DFT results

| crystal | symmetry | system | method | remark | result |
|---|---|---|---|---|---|
| O interstitial near the amorphous HfO$_2$/amorphous In$_3$GaZn$_2$O$_8$ interface | - | d = 2.8 Å from interface 1 into a-HfO$_2$, first shell: 3 Hf / 1 O (charge +2), 3 Hf (charge -2) | HSE06 | one site in one model; one charge is only metastable; the glass itself may hold the carrier; the defect moves or rebonds away from this site; this method missed its lab check; includes rebonding | configuration coordinate displacement ΔQ for the +2/0 transition 10.4 amu^½ Å |
| XeF$_2$ on clean Ir(111) | - | coverage 0.98 per nm², reacted: split into Xe (on Ir) and 2 × F (on Ir), 2 Xe-F bonds opened | r2SCAN+rVV10 | this method missed its lab check | adsorption energy of the reacted state relative to the gas-phase molecule (negative if exothermic) -4.11 eV |
| Ir lattice-matched in-plane to an Au(100) substrate | - | - | r2SCAN+rVV10 | this method missed its lab check on wetting | layer 1 addition energy per atom, relative to the equilibrium bulk metal (negative: wets) 2.02 eV; energy change per atom on transferring metal from its unstrained bulk to monolayer 2 -0.32 eV; energy change per atom on transferring metal from its unstrained bulk to monolayer 3 0.32 eV; formation energy of the first monolayer per unit area, from the bulk metal and the bare substrate 3.85 J m⁻²; average energy per atom to desorb the whole first monolayer as free atoms 5.56 eV; ΔE$_{bury}$ per atom (first ML beneath one substrate layer) -0.73 eV |
| dissociation of Cu(acac)2* into Cu(CH$_3$C(O)CHC(CH$_2$)O)(acac)* and H* on the Cu(111) surface | - | acac: acetylacetonate | optB88-vdW//rev-vdW-DF2 | the same calculation in rev-vdW-DF2 missed its lab check | activation energy from the adsorbed reactant 1.21 eV; transition-state energy relative to the gas-phase reactant -0.59 eV |
| low quartz (SiO$_2$) | - | phosphorus-for-oxygen substitution, charge -1, atom: O with 2 Si at 1.59 to 1.64 Å, 3.0 Å from the defect | r2SCAN ΔSCF | such values missed their lab check | binding-energy shift of the O 1s photoemission peak from its position in the defect-free material -1.48 eV; initial-state contribution to the O 1s core-level shift relative to the perfect crystal -1.28 eV; screening contribution to the O 1s binding-energy shift with respect to the pristine crystal -0.20 eV |
| clean W(110) | - | reaction SiH2I2 → SiH2I* + I* at a full inhibitor layer of butanethiol (bound by BuSH → C4H9* + S* + ½ H2; 2.7 per nm²), 1.48 nm² surface unit cell, gas-phase pressure of 10 Pa | transition-state theory on rev-vdW-DF2//r2SCAN+rVV10 | not checked against measurements; from a constrained structure, not a true saddle; other bonds change too; the inhibitors move aside, over an unknown barrier; the top may be a constrained point on the way into the layer; with estimated vibrations | log10 of the net rate per site in s⁻¹ at 250 °C, ignoring competing reactions -6.7; log10 of the net rate per site in s⁻¹ at 400 °C, ignoring competing reactions -5.4; log10 of the net rate per site in s⁻¹ at 550 °C, ignoring competing reactions -4.5 |
| pair of neutral Rb and La atoms in vacuum | - | lowest-lying state found, central collision (b = 0), energy in the centre-of-mass frame | scalar-relativistic MP2 | not checked against measurements | apsis of the collision at 1 eV 2.640 Å; apsis of the collision at 3 eV 2.310 Å; apsis of the collision at 10 eV 1.971 Å; apsis of the collision at 30 eV 1.631 Å; apsis of the collision at 100 eV 1.275 Å; apsis of the collision at 300 eV 0.970 Å |
| Mo(110)-(2×1)-O (θ = 1/2, 3-fold hollow sites) | - | C atom (in C6H18HfN3; bonded to 3 H and N; one of 6 alike) of reacted Hf(NMe2)4 (split into C6H18HfN3 (on Mo and O) and C2H6N (on Mo)), coverage 0.89 × 10¹⁴ cm⁻² | RPBE ΔSCF on r2SCAN+rVV10 geometries | its lab check passed, but had no case like this; other products may be lower | binding energy of the C 1s photoemission line (zero at the Fermi level, calibrated using one measured line) 285.27 eV |
| the gas-phase dissociative ionization e⁻ + InCl2(AsH3) → InCl(AsH3)⁺ + Cl + 2 e⁻ | - | - | B2GP-PLYP-D3(BJ)//ωB97X-D3(BJ) | not checked against measurements | 0 K thermochemical threshold energy 10.32 eV |
| amorphous HfO$_2$ surface bearing 6.7 OH groups per nm² | - | reaction SiMe3(NEt2) → SiMe3* + NEt2* (SiMe3(NEt2) = (diethylamino)trimethylsilane), 1.19 nm² periodic slab model | r2SCAN+rVV10 | one patch of a glass that a learned potential made | d$_{TS}$(Si–O) of the bond formed in the reaction 1.76 Å; d$_{TS}$(N–Hf) of the bond formed in the reaction 2.29 Å; d$_{TS}$(Si–N) of the bond cleaved in the reaction 2.47 Å; lower bound on the imaginary frequency along the reaction coordinate at the transition state 108 cm-1 |
| YAG (Y3Al5O12) | Ia-3d | interstitial Ti | HSE06 | a lower state may be missing; less sure for a partly filled d or f shell; the host's gap may be too narrow; this method missed its lab check | ε(4+/3+) − E$_v$ 2.64 eV; E$_c$ − ε(4+/3+) 3.66 eV; ε(3+/2+) − E$_v$ 4.15 eV; E$_c$ − ε(3+/2+) 2.14 eV; ε(2+/0) − E$_v$ 5.66 eV; E$_c$ − ε(2+/0) 0.63 eV |
| non-crystalline InGaZnO$_4$ formed by cooling at 270 kelvin per picosecond | - | In atom (bonded to 5 O; to 6 O without the defect; 2.58 Å from the defect) at an O vacancy holding one H (charge -1; as H on metal; the missing O was bonded to 2 In and 1 Zn; nearest metals In at 1.9 Å, In at 2.0 Å, In at 2.6 Å, Ga at 3.2 Å and Ga at 3.3 Å) | r2SCAN | such values missed their lab check, which had only other elements; a learned potential made the glass; metals trap two of the electrons, and in HSE06 such forms are almost never as stable as charge +1; includes a lasting rearrangement of the glass | ¹¹⁵In C_Q 158 MHz; quadrupole asymmetry parameter η 0.08 |
| one Co atom on suspended single-layer 1H-MoTe$_2$ with one O substituting for Te on the upper side | - | relaxed adsorption geometry, approach from above, periodic sheet of 63 atoms | HSE06+rVV10 on r2SCAN+rVV10 geometries | - | HOMO level, with the atom-side vacuum level as zero -5.24 eV; LUMO energy relative to the vacuum level on the atom's side -3.93 eV |
| indium zinc oxide (amorphous, 1 In per 3 Zn) | - | O atom (neighbours Zn at 1.87 Å (which has 3 O), Zn at 2.00 Å (5 O), Zn at 2.01 Å (4 O), In at 2.26 Å (6 O); 3.16 Å from the defect) at an O vacancy (charge 0; the missing O was bonded to 1 In and 3 Zn; nearest metals Zn at 1.7 Å, Zn at 1.8 Å, In at 2.0 Å, Zn at 2.4 Å and In at 3.3 Å) | LAK ΔSCF on r2SCAN geometries | not checked against measurements; a learned potential made the glass | O 1s XPS binding energy shift vs. the mean over O atoms in the defect-free film 0.06 eV |
| polar Pca2₁ phase of ZrO$_2$ with 12.5 cat.% La and 12.5 cat.% Ta | - | stress-free boundary conditions, one quasirandom Zr$_{24}$La$_4$Ta$_4$O$_{64}$ simulation cell, whole-cell polarization switching that swaps polar and spacer layers | HSE06 on r2SCAN+rVV10 geometries | not checked against measurements; the polar phase is strongly distorted | activation barrier for ferroelectric switching 16.0 meV per formula unit |
| zinc-blende GeSi | F-43m | Mg on Ge's site, ordered model, charge -2, no free-carrier scattering, 1e20 defects/cm³ | PBEsol (partly with r2SCAN force constants) + T-matrix and Boltzmann transport | the same calculation in r2SCAN missed its lab check on dopants that give free carriers; the change in the bonds probably reaches beyond the atoms calculated; the real, disordered material conducts heat much less well | average phonon-defect scattering rate at 0.5 THz due to force-constant changes only 0.047 ns⁻¹; average phonon-defect scattering rate at 1 THz due to force-constant changes only 0.87 ns⁻¹; average phonon-defect scattering rate at 1.5 THz due to force-constant changes only 9.7 ns⁻¹; average phonon-defect scattering rate at 2 THz due to force-constant changes only 160 ns⁻¹; average phonon-defect scattering rate at 3 THz due to force-constant changes only 86 ns⁻¹; average phonon-defect scattering rate at 4 THz due to force-constant changes only 74 ns⁻¹ |